bixbyite In2O3 (space group Ia-3), Sc on In's site, C2-symmetric In site, charge +2, no free-carrier scattering, 1e20 defects/cm³ / HSE06 (partly with r2SCAN force constants) + T-matrix and Boltzmann transport (remark: the same calculation in r2SCAN missed its lab check on dopants that give free carriers; the defect's scattering is probably a little low) / mean inverse phonon lifetime at 0.5 THz from defect-induced force-constant changes alone: 0.032 ns⁻¹ / mean inverse phonon lifetime at 1 THz from defect-induced force-constant changes alone: 0.49 ns⁻¹ / mean inverse phonon lifetime at 1.5 THz from defect-induced force-constant changes alone: 2.4 ns⁻¹ / mean inverse phonon lifetime at 2 THz from defect-induced force-constant changes alone: 8.4 ns⁻¹ / mean inverse phonon lifetime at 3 THz from defect-induced force-constant changes alone: 75 ns⁻¹ / mean inverse phonon lifetime at 4 THz from defect-induced force-constant changes alone: 77 ns⁻¹
AlF2I(ads) → AlFI(ads) + F(ads) on Al-terminated NiAl(100) / RPBE//rev-vdW-DF2 (remark: this method puts whole depositions too far uphill) / ΔrE for separately adsorbed species: 0.04 eV
MoCl5 on the GaN(0001) surface with 3/4 ML NH2 and 1/4 ML NH3 on the top Ga atoms, coverage 0.95 per nm², intact / r2SCAN+rVV10 (remark: the gap nearly closes, so it's sensitive to the cell and method; the slab has an unscreened polarization field) / minimum nonbonded Cl(ads)···H(surf) distance: 2.65 Å / largest Mo-Cl bond length change, adsorbed minus free molecule: 0.095 Å
bilayer of MoSiGeN4 (N-Si-N-Mo-N-Ge-N from the bottom) on MoSiGeN4 (N-Ge-N-Mo-N-Si-N from the bottom) sliding from AbBcBbA BaAcAaB to AbBcBbA CbBaBbC stacking, sites lettered from the bottom, anions in capitals / LDA (remark: not checked against measurements; the LDA lacks long-range dispersion) / interlayer binding energy (in AbBcBbA BaAcAaB stacking): 13.32 meV/Å²
alpha-Al2O3, rhodium at the aluminum position, charge +1, spin 1/2, about C1 symmetry / DD-PBE0 on HSE06 geometries / net spin magnetization summed over all Al sites: 0.01 electrons / net spin magnetization summed over all O sites: 0.23 electrons / net spin magnetization summed over all Rh sites: 0.76 electrons
monoclinic HfO2 (space group P21/c), vacancy of Hf next to a vacancy of O, on the O site with 3 Hf neighbours at a mean 2.08 Å, net spin 1 μB at charge +1 and 0 μB at charge 0 / DD-r2SCAN (remark: such values missed their lab check) / PL band width W(0 K) for electron capture by the +1 state: 0.51 eV
an extra W atom in phosphosilicate glass with one P to eight Si, Fermi level at mid-gap / DD-PBE0 on r2SCAN geometries (remark: not checked against measurements; the glass is a bond-switching model; no lower charge was tried) / stable charge state q: 0.00 e
hydrogen in-diffusion at Mo(111), the most weakly bound atom of an adsorbed layer of 9.7 H atoms/nm² (5 per cell), with the others left on the surface, from its most stable site on the surface to that up to 2.15 Å deep / RPBE on rescaled rev-vdW-DF2 geometries (remark: not checked against measurements) / overall barrier height excluding zero-point energy: 1.18 eV
amorphous In-Ga-Zn oxide (In:Ga:Zn = 4:1:1), In atom (bonded to 5 O and 1 H; to 6 O without the defect; 1.92 Å from the defect) at interstitial H (charge -1; as H on metal; nearest metals Zn at 1.7 Å, In at 1.9 Å, In at 3.1 Å, Zn at 3.2 Å and In at 3.2 Å) / HSE06 on r2SCAN geometries (remark: such values missed their lab check, which had only other elements; a learned potential made the glass; usually not the lowest form at this charge) / C_Q(¹¹⁵In): -200 MHz
Si–Si bond scission by OH⁻ in water for the silicon model cluster SiF3–SiH(SiH3)2, 3 further explicit waters, etchant at 1 mol/L, an alternative to the lowest path found, associative path / r2SCAN-D4/SMD//B3LYP-D4 (remark: this method missed its lab check; rough, as a constrained structure stands in for a saddle) / overall free-energy barrier ΔG‡ (25 °C, largest climb from the reactants or any earlier minimum): 49.5 kJ/mol
1L h-BN, reaction ZnEt2 → ZnEt* + Et* (dissociative adsorption), 1.35 nm² cell / transition-state theory on HSE06-D3(BJ)//r2SCAN+rVV10 (remark: r2SCAN+rVV10 missed its lab check on barriers) / log10 reaction rate (s⁻¹ per free site, from the gas, 1 Torr, 100 °C): -13.3 / log10 reaction rate (s⁻¹ per free site, from the gas, 1 Torr, 200 °C): -10.5 / log10 reaction rate (s⁻¹ per free site, from the gas, 1 Torr, 300 °C): -8.7 / log10 reaction rate (s⁻¹ per free site, from the gas, 1 Torr, 400 °C): -7.3 / log10 k for the surface reaction of the adsorbed reactant (k in s⁻¹, 100 °C): -7.8 / log10 k for the surface reaction of the adsorbed reactant (k in s⁻¹, 200 °C): -3.7
GaAs, gallium vacancy defect neighboring sulfur at the arsenic position, charge -1, spin 1/2, about Cs symmetry, nucleus: As with 4 Ga at 2.45 to 2.47 Å, 4.17 Å from the atom with the most spin, mean of 2 alike / HSE06 (remark: the isotropic part lacks core polarization; in a test radical the isotropic part was over 25% off the all-electron value) / smallest-magnitude principal value of the ⁷⁵As hyperfine tensor: -2.35 MHz / ⁷⁵As A-tensor principal value (second largest in magnitude): -2.59 MHz / ⁷⁵As A-tensor principal value A3 (ordered by increasing magnitude): 23.7 MHz
hexagonal HfB2 (space group #191), sodium diffusion via vacancies, on Hf's site, paired with a vacancy of Hf / r²SCAN (remark: not checked against measurements; activation energies built on it missed their lab check) / barrier to migration parallel to the (001) plane: 5.46 eV / Em (3D), upper bound: 9.03 eV / energy of the highest solute–vacancy exchange transition state above the lowest-energy solute–vacancy pair: 2.34 eV
the reaction CH3CH(CH3)OH* → CH3C(CH3)OH* + H* on Rh(111) precovered with 3.0 PF3 per nm², 1.01 nm² cell / harmonic transition-state theory on r2SCAN+rVV10//rev-vdW-DF2 (remark: the same calculation in rev-vdW-DF2 missed its lab check on clean surfaces' barriers; the slab's lower magnetic state isn't used; may be too fast, as any rise to the separated fragments isn't counted) / log10 of the forward rate constant in s⁻¹ at 200 °C: 6.0 / log10 of the forward rate constant in s⁻¹ at 300 °C: 7.2 / log10 of the forward rate constant in s⁻¹ at 400 °C: 8.0
Pbcn ZrO2 (011) slab in vacuum (8 cation layers), indexed on a 5.0 × 5.6 × 5.2 Å cell, bare / HSE06 on r2SCAN+rVV10 geometries (remark: not checked against measurements; the Pbcn crystal isn't quite a minimum; it may have no barrier to the lower form; only metastable; the k-mesh can miss a band edge) / mean electron affinity χ of the two faces, referenced to the bulk conduction band minimum: 0.80 eV
amorphous In-Ga-Zn-O (In:Ga:Zn = 10:1:1), O atom (bonded to 2 In and 1 Ga; 2.87 Å from the defect) at an O vacancy holding one H (charge +1; as H on metal; the missing O was bonded to 2 Ga and 1 Zn; nearest metals Ga at 1.8 Å, Zn at 1.9 Å, Ga at 2.8 Å, Ga at 3.2 Å and In at 3.5 Å) / r²SCAN (remark: not checked against measurements; a learned potential made the glass; without the cell's charged background, about 0.2 eV higher per unit of positive charge; with the core hole its sign may differ) / initial-state O 1s core-level binding energy shift relative to the O average in the defect-free film: 0.34 eV / defect-induced initial-state shift in the O 1s binding energy of the same atom: -0.04 eV
reaction Hf(N(CH3)2)CpN* → HfCpN* + N(CH3)2* on Hf/N-terminated HfN(100) / rev-vdW-DF2 (remark: this method missed its lab check) / reaction barrier measured from the adsorbed reactant: 1.43 eV
substitutional W on an Zn site with added H near the amorphous HfO2/amorphous InGaZn4O7 interface, 2.7 Å into the amorphous InGaZn4O7 from interface 1 / r²SCAN (remark: one site in one model; its depth differs with its charge; this method missed its lab check) / d(O-H), q = +5: 1.000 Å / ωe of the O-H stretch, charge state +5: 2966 cm⁻¹ / anharmonic O-H stretch wavenumber, charge state +5: 2515 cm⁻¹ / O-D stretch frequency in the harmonic approximation, charge state +5: 2160 cm⁻¹ / O-D local vibrational mode (LVM) frequency with anharmonic correction, charge state +5: 1926 cm⁻¹
amorphous In-Ga-Zn-O (In:Ga:Zn = 3:2:1), O atom (neighbours Ga at 1.83 Å (which has 4 O), Zn at 1.94 Å (4 O), In at 2.35 Å (6 O), In at 2.50 Å (6 O); 2.53 Å from the defect) at an O vacancy (charge +2; the missing O was bonded to 2 In and 1 Ga; nearest metals Ga at 2.3 Å, In at 2.5 Å, In at 2.6 Å, Zn at 2.9 Å and In at 3.1 Å) / HSE06 on r2SCAN geometries (remark: such values missed their lab check; a learned potential made the glass) / nuclear quadrupole coupling constant C_Q of ¹⁷O: -3.61 MHz / η (EFG): 0.37
amorphous gallium-zinc oxide (1:1 Ga:Zn), H atom (neighbours Zn at 1.69 Å (which has 3 O), Ga at 1.70 Å (3 O); nearest O at 2.59 and 2.82 Å) at an O vacancy holding one H (charge 0; as H on metal; the missing O was bonded to 2 Ga and 2 Zn; nearest metals Zn at 1.8 Å, Ga at 2.1 Å, Zn at 2.6 Å, Ga at 2.8 Å and Zn at 3.1 Å) / LAK on r2SCAN geometries (remark: not checked against measurements; a learned potential made the glass; it may ionize in a larger cell; this form is never the stable one in HSE06) / isotropic ¹H HFCC: 9.8 MHz / ¹H HFCC (smallest-magnitude principal component): 9.1 MHz / ¹H hyperfine coupling tensor principal component (intermediate in magnitude): 9.3 MHz / ¹H hyperfine coupling tensor principal component (largest in magnitude): 10.9 MHz
the reaction SiHF3* → SiHF2* + F* on Mo/Si-terminated tetragonal MoSi2(110) / harmonic transition-state theory on r2SCAN+rVV10//rev-vdW-DF2 (remark: the same calculation in rev-vdW-DF2 missed its lab check on barriers; it probably has a faster way to split) / log10 of the forward rate constant in s⁻¹ at 200 °C: -0.2 / log10 of the forward rate constant in s⁻¹ at 300 °C: 2.0 / log10 of the forward rate constant in s⁻¹ at 400 °C: 3.6 / 300 °C reverse rate constant per site at unit coverages, log10(k/s⁻¹): 7.1 / log10 of the reactive sticking probability at 300 °C: -3.7
reaction of H3PO4 with TaO(OH)2–OTaO(OH)2 (model compound for Ta2O5) that cleaves the Ta–O linkage in aqueous solution, 1 further explicit water, etchant at 1 mol/L, a path on which the metal first binds the new group / ωB97M-V/SMD//B3LYP-D4 (remark: this method missed its lab check; the metal has fewer neighbors than in many solids, so may react far more easily than its film; the metal may hold too few waters; ωB97M-V's barriers on metals are below measured ones; forms with a further bridge, which can be much lower, were left out) / gas-phase electronic contribution to ΔG‡ at 25 °C: 98.7 kJ/mol / solvation contribution to the Gibbs free energy of activation (implicit solvent, 25 °C): -34.1 kJ/mol / zero-point energy contribution to the Gibbs free energy of activation at 25 °C: -1.3 kJ/mol / finite-temperature enthalpy correction to the Gibbs free energy barrier (without ZPVE) at 25 °C: -2.3 kJ/mol / entropic contribution (−TΔS‡) to the Gibbs free energy of activation at 25 °C: 3.4 kJ/mol
monoclinic Ga2O3, fluorine at the oxygen position neighboring calcium at the gallium position, charge +1, spin 1/2, on the O site with 3 Ga at a mean 1.91 Å and the Ga site with 6 O at a mean 2.00 Å, about C1 symmetry / r2SCAN on HSE06 geometries / net spin magnetization summed over all Ca sites: 0.00 electrons / net spin magnetization summed over all F sites: 0.00 electrons / net spin magnetization summed over all Ga sites: -0.02 electrons / net spin magnetization summed over all O sites: 1.02 electrons
cubic Al3Sc (space group #221), randomly placed Ag atoms on Al sites, 2.9 per 100 lattice sites, or 4% of the Al sites / r2SCAN on PBEsol geometries / N(EF): 0.30 states/(eV atom)
Sc in place of one W atom 4.4 Å below the W(110) surface / BEEF-vdW on rescaled rev-vdW-DF2 geometries (remark: the same calculation in rev-vdW-DF2 missed its lab check on pure metals) / substitutional formation energy E_form (Sc supplied by solid scandium, W removed to solid tungsten): 0.08 eV
hydroxylated bixbyite Y2O3(111) surface with 3.1 bridging OH/nm², band of the bend of OH bonded to three Y (the higher in wavenumber of 2 such; 2 modes per cell) at the reacting site before the step O-H* + MoO2Cl2 → O-MoO2Cl* + HCl, 1.9 nm² cell / rev-vdW-DF2 (remark: such values missed their lab check in r2SCAN+rVV10) / intensity-weighted harmonic frequency ΣI_iω_i/ΣI_i: 561 cm⁻¹
amorphous In-Ga-Zn oxide (In:Ga:Zn = 2:3:1), O atom (bonded to 2 In and 1 Ga; to 3 In and 1 Ga without the defect; 2.98 Å from the defect) at an O vacancy holding one H (charge -1; as H on metal; the missing O was bonded to 3 In and 1 Ga; nearest metals Ga at 2.0 Å, In at 2.3 Å, In at 2.3 Å, In at 2.4 Å and Ga at 2.8 Å) / HSE06 on r2SCAN geometries (remark: such values missed their lab check; a learned potential made the glass; it may ionize in a larger cell; metals trap two of the electrons, and in HSE06 such forms are almost never as stable as charge +1; includes a lasting rearrangement of the glass) / nuclear quadrupole coupling constant C_Q of ¹⁷O: 5.29 MHz
V_Ga near the interface of pseudomorphic Al0.5Ga0.5N on GaN(0001), 1.6 Å into the Al0.5Ga0.5N from interface 1, the Ga face, (0001), of GaN against Al0.5Ga0.5N, at a site bonded to 4 N, Fermi level at the VBM of GaN, against α-Ga / r²SCAN (remark: one site in one model; the defect moves or rebonds away from this site; not checked against measurements) / ΔHf (q = +3): 7.47 eV / ΔHf (q = +2): 7.78 eV
acetylacetone (enol) adsorbed on AlN(10-10), with one OH on each top Al and one H on each top N, coverage 1.08 per nm², intact / r2SCAN+rVV10 (remark: the surface is metastable, as it has a lower form) / surface preparation energy (distortion to the adsorption geometry): 0.13 eV / ΔE_def of the adsorbate: 0.02 eV / interaction energy of adsorbate and substrate frozen in their adsorbed geometries: -0.84 eV / nonlocal dispersion contribution to the adsorption energy: -0.36 eV
a shorted capacitor of polar (Pca21) ZrO2 (111) between Ru(0001) electrodes, 10 cation planes thick, hcp Ru strained to fit the film, abrupt single-domain model, polarization counted from cubic fluorite / TASK on r2SCAN+rVV10 geometries (remark: the same calculation in HSE06 missed its lab check) / n-type Schottky barrier with polarisation pointing away from the interface: 1.96 eV / EC − EF at the interface that the polarisation points towards: 2.23 eV / Schottky barrier for holes ΦBp (P away from the contact): 3.13 eV / p-type Schottky barrier with polarisation pointing towards the interface: 2.86 eV
gaseous Si(OMe)3(OPh), name: trimethoxy(phenoxy)silane / G0W0@ωB97X-D3(BJ)//ωB97X-D3(BJ) / binding energy of occupied level 19 counted down from the HOMO, degenerate levels counted once: 17.5 eV / binding energy of occupied level 20 counted down from the HOMO, degenerate levels counted once: 18.2 eV / binding energy of occupied level 21 counted down from the HOMO, degenerate levels counted once: 19.9 eV
an As vacancy with added F near the interface of pseudomorphic In0.5Ga0.5As on InP(001), 0.8 Å into the In0.5Ga0.5As from interface 1 / HSE06 (remark: one site in one model; not checked against measurements) / energy gain on capture of a free F atom (positive if bound) without change of the charge state +2: 5.41 eV / energy gain on capture of a free F atom (positive if bound) without change of the charge state +1: 4.34 eV / F BE w.r.t. isolated atom (Fermi level at In0.5Ga0.5As VB maximum, positive = bound): 4.90 eV